According to r2SCAN+D3(BJ), a sheet of ordered HfS₁.₅Se₀.₅ (space group Pm) (thickness 1 layer) has a conduction band minimum below the vacuum level of 5.07 eV.
According to r2SCAN, a Ni-for-Fe substitution in Pd₃Fe (space group I4/mmm) (1 out of 8) has a unit cell dimension a of 3.874 Å, a unit-cell parameter c of 7.646 Å, a mean dopant-site bond length (CN = 12) of 2.726 Å and a lattice volume change on a per-atom basis of -0.346 %.
According to SG4, Ga4N3As (space group Pmn21) (remark: doubtful) has an average DOS within approximately ±0.4 eV of the Fermi level of 0.120 states/eV per atom.
At the LDA level, the (112̄0) face of strontium hexafluorogermanate (SrGeF₆) (space group R3̄m) (7.1 Å slab) shows an E_vac − E_VBM of 9.75 eV.
According to HISS, the (100) Al₂Cu₂Ca surface (space group I4/mmm) (4.1 Å slab) has a calculated E_g of 0.00 eV.
At the PBEsol+DMFT level, CuNi₃Mn₂ (space group P4/mmm) shows a largest long-lived d-shell local moment in the paramagnetic state of 3.603 μB and an instantaneous d-shell moment (maximum over sites) of 3.746 μB.
According to r2SCAN, the (100) IrZrP surface (space group Pnma) (13.0 Å slab) has an E_vac − E_F of 4.54 eV.
According to LDA, the (100) K2NiF4-type dicalcium silicate surface (7.1 Å slab) has a conduction band minimum below the vacuum level of 1.16 eV.